First-principles data

compound  space group  case  functional  remark  result
α-NaAlO2  R-3m  +2.4% biaxial strain in the (0001) plane  PBE+D3  -  hole mass (harmonic mean over directions) 2.093 m_e; energy relative to the unstrained cell 12.91 meV/atom; mean in-plane stress, positive in tension 8.625 GPa
tetragonal Ba$_2$SrTi$_3$O$_9$  P4mm, tetragonal  -  DFT-PBE  -  hole mass (harmonic mean over directions) 1.283 m_e
demicheleite-(Br) (BiSBr)  Pnma, orthorhombic  +1.2% strain applied along the [010] axis  PBE+D3(BJ)  -  hole mass (harmonic mean over directions) 0.739 m_e; energy relative to the unstrained cell 0.544 meV/atom; uniaxial stress, positive in tension 0.543 GPa
HfSiO4  C2221  on the lattice of GeSiO4  DFT-PBEsol  -  hole mass (harmonic mean over directions) 2.916 m_e
trigonal Cd$_2$SSe  P3m1, trigonal  -  DFT (LDA)  -  hole mass (harmonic mean over directions) 0.186 m_e
trigonal Y$_3$ScO$_6$  P3m1, trigonal  keeping the La$_3$ScO$_6$ lattice  DFT-PBE  doubtful  hole mass (harmonic mean over directions) 1.231 m_e
Pb3ZrHfSnO9  Pm  +1% axial strain along [100] at fixed cross-section  revPBE  -  hole mass (harmonic mean over directions) 0.809 m_e
monoclinic LiAgCS$_3$  Cc, monoclinic  -  PBE+D3(BJ)  -  hole mass (harmonic mean over directions) 1.021 m_e
monoclinic SnPTe$_3$  P2$_1$/c, monoclinic  -  DFT-PBE  -  hole mass (harmonic mean over directions) 1.213 m_e
Th2CeO6  Immm  +1.6% uniaxial strain along [001], other dimensions held  DFT-PBEsol  doubtful  hole mass (harmonic mean over directions) 1.272 m_e
Sn3S2Se4  P3m1  +0.75% uniaxial strain along [1-100]  r2SCAN+D3(BJ)  -  hole mass (harmonic mean over directions) 0.641 m_e; energy relative to the unstrained cell 0.446 meV/atom; uniaxial stress, positive in tension 0.788 GPa
cubic BaTiO$_3$  -  -3% (110) biaxial strain  DFT-PBE  -  hole mass (harmonic mean over directions) 1.125 m_e; energy relative to the unstrained cell 28.88 meV/atom; mean in-plane stress, positive in tension -12.47 GPa
cubic LiLaHfTiO$_6$  F-43m, cubic  at p = 5 GPa  DFT-PBEsol  doubtful  hole mass (harmonic mean over directions) 1.409 m_e
YInGaN3  C2/m  on the lattice of YInAlN3  DFT-PBEsol  -  hole mass (harmonic mean over directions) 0.637 m_e
triclinic Ge$_4$Se$_3$S  P-1, triclinic  -  rev-vdW-DF2  -  hole mass (harmonic mean over directions) 0.400 m_e; energy relative to the Pm order -0.556 meV/atom
trigonal CdMg$_3$S$_3$Te  P3m1, trigonal  -1% (0001) biaxial strain  DFT-r2SCAN  -  hole mass (harmonic mean over directions) 0.481 m_e; energy relative to the unstrained cell 1.607 meV/atom; mean in-plane stress, positive in tension -0.930 GPa